{"compound": "La₄Rh", "space_group": "No. 141", "system": "calcium incorporated on the lanthanum sublattice (Ca_La), substituted fraction x = 1/24", "method": "GGA-PBEsol", "density of states within about 0.4 eV of the Fermi level [states/eV per atom]": 1.257}
{"compound": "Cu₃O₁₂Ti₄", "space_group": "No. 204", "method": "HSE", "density of states within about 0.4 eV of the Fermi level [states/eV per atom]": 0.270}
{"compound": "Co₅Ta", "space_group": "No. 65", "method": "r2SCAN+rVV10", "density of states within about 0.4 eV of the Fermi level [states/eV per atom]": 0.718, "spin polarisation near the Fermi level [%]": -56.02, "largest spin moment on one atom [μB]": 1.738}
{"compound": "FeMn₃Si₄", "space_group": "No. 146", "method": "HISS", "density of states within about 0.4 eV of the Fermi level [states/eV per atom]": 0.297, "spin polarisation near the Fermi level [%]": -21.08, "largest spin moment on one atom [μB]": 3.280}
{"compound": "Ag₉Cu₂Ti₁₆", "space_group": "No. 12", "system": "long dopant–dopant distance", "method": "rMS-RPBEl", "density of states within about 0.4 eV of the Fermi level [states/eV per atom]": 0.841}
{"compound": "ZrNbMn2", "space_group": "Fm-3m", "system": "W substituting for Nb, 1 in 8", "method": "r²SCAN", "density of states within about 0.4 eV of the Fermi level [states/eV per atom]": 0.688, "spin polarisation near the Fermi level [%]": -44.70, "largest spin moment on one atom [μB]": 0.532}
{"compound": "HfWZn₄", "space_group": "No. 216", "system": "neutral nitrogen interstitial (Nᵢ), 24-site supercell", "method": "mTASK", "density of states within about 0.4 eV of the Fermi level [states/eV per atom]": 0.330}
{"compound": "NTi₄", "space_group": "No. 65", "system": "neutral titanium-site vacancy (V_Ti) (15-fold site), 30-site supercell", "method": "HSE", "density of states within about 0.4 eV of the Fermi level [states/eV per atom]": 0.558}
{"compound": "LiWF6", "space_group": "Fm-3m", "system": "Ca substituting for Li, 1 in 4", "method": "HSE", "remark": "doubtful: the average over energy may be far from the value at the Fermi level itself, and can even change the other way", "density of states within about 0.4 eV of the Fermi level [states/eV per atom]": 0.361}
{"compound": "Mo₂O₄Zn", "space_group": "No. 2", "method": "r²SCAN", "density of states within about 0.4 eV of the Fermi level [states/eV per atom]": 0.300}
{"compound": "Au5Ag4In2", "space_group": "Pbam", "method": "r²SCAN", "density of states within about 0.4 eV of the Fermi level [states/eV per atom]": 0.261}
{"compound": "BaCaGa₂Si₂", "space_group": "No. 194", "method": "rev-vdW-DF2", "density of states within about 0.4 eV of the Fermi level [states/eV per atom]": 0.392}
{"compound": "Cu₅GePt₄", "space_group": "No. 2", "system": "neutral platinum-site vacancy (V_Pt) (next to 7 Cu, 2 Ge and 3 Pt), 30-site supercell", "method": "r²SCAN", "density of states within about 0.4 eV of the Fermi level [states/eV per atom]": 0.324}
{"compound": "Co₂Fe₅Ni", "space_group": "No. 6", "system": "neutral cobalt-site vacancy (V_Co) (8-fold site), 32-site supercell", "method": "HSE", "density of states within about 0.4 eV of the Fermi level [states/eV per atom]": 0.327, "spin polarisation near the Fermi level [%]": -33.82, "net spin moment of the cell [μB]": 74.97, "largest spin moment on one atom [μB]": 3.147}
{"compound": "AlCMoN", "space_group": "No. 156", "system": "neutral molybdenum-on-aluminum antisite defect (Mo_Al), 36-site supercell", "method": "r²SCAN", "density of states within about 0.4 eV of the Fermi level [states/eV per atom]": 0.401}
{"compound": "CoSiZr", "space_group": "No. 11", "method": "GGA-PBEsol", "density of states within about 0.4 eV of the Fermi level [states/eV per atom]": 0.725, "shear modulus (Hill average) [GPa]": 86.50, "Young's modulus (Hill average) [GPa]": 224.4, "Poisson's ratio (Hill average)": 0.297, "longitudinal speed of sound in a polycrystal [km/s]": 6.611, "transverse speed of sound in a polycrystal [km/s]": 3.551}